Li8Mg [I4/mmm], (100) surface / DFT-r2SCAN / work function 2.96 eV
Ca5(PO4)3F [P63/m] / DFT-r2SCAN / density 3.21 g/cm³ / energy above competing phases -40 meV/atom / cohesive energy 5.90 eV/atom [experimental value: density 3.18 g/cm³ (fluorapatite, synthetic)]
scandium monogermanide [Cmcm] / DFT-r2SCAN / density 5.12 g/cm³ / energy above competing phases -41 meV/atom / cohesive energy 4.85 eV/atom / states at Fermi level 0.47 per eV per atom
Cs2GeAs2 [Ibam] / G0W0@r2SCAN / calculated band gap by G0W0 1.98 eV
BaSrBeO3 [P2_1/c] / DFT-r2SCAN / magnetic moment 0.00 μB/atom
lead pyrotantalate(112) [Ima2] / r2SCAN+rVV10 / surface energy 1.02 J/m2
Mn2(TeO3)3 [P2_12_12_1] / DFT-r2SCAN / shear modulus 33 GPa / Young's modulus 85 GPa
La7Ni8InO32 [P1] / a learned potential, on a structure that the potential relaxed and DFT didn't / volume by a learned potential, on a structure that it relaxed and DFT didn't 12.40 Å³ per atom / formation energy by a learned potential, on a structure that it relaxed and DFT didn't -1.776 eV per atom / energy above rivals by a learned potential, on a structure that it relaxed and DFT didn't 219 meV per atom
In4B9N13 [P-6m2] / DFT-HSE06 / calculated least direct gap 1.08 eV / calculated band gap with spin-orbit coupling 0.90 eV
BaZnIn6 [P4/mmm] / DFT-r2SCAN / formation energy -0.32 eV/atom
Y5Os3 [P4/ncc] / DFT-r2SCAN / bulk modulus 91 GPa
PbAu7TcSb7F48 [P-1] / r2SCAN+rVV10 / shear modulus 10 GPa / Young's modulus 26 GPa
Zn47Cr15Sn2N64 [Cm] / DFT-HSE06 / calculated band gap 2.03 eV
Ti2CBi [C2/m] / r2SCAN+rVV10 / volume 17.4 Å³/atom
TlAl2N2 [P3m1] / DFT-r2SCAN / formation energy -1.07 eV/atom
Cu6Al19Se32 [Cm] / DFT-r2SCAN / formation energy -0.88 eV/atom
Cd12Zn4OTe15 [R3m] / HSEsol / calculated band gap 1.07 eV
LuNpO4 [R-3m] / DFT-r2SCAN / density 10.66 g/cm³ / cohesive energy 6.94 eV/atom
AlZr3Ge2Te3 [Pmmn] / r2SCAN+rVV10 / shear modulus 65 GPa / Young's modulus 158 GPa
CaLuScO4 [Pnma] / PBE0 / formation energy -3.51 eV/atom
thorium ditelluride [P-62m] / r2SCAN+D4 / density 8.59 g/cm³ / energy above competing phases -42 meV/atom / states at Fermi level 0.04 per eV per atom
NiZn20Si19P40 [P1] / DFT-HSE06 / calculated band gap 0.00 eV
CuCo4Pd2Te12 [P-31m] / r2SCAN+rVV10 / magnetic moment 0.00 μB/atom
CsCuMo3O10 [P2_1/m] / DFT-HSE06 / magnetic moment 0.00 μB/atom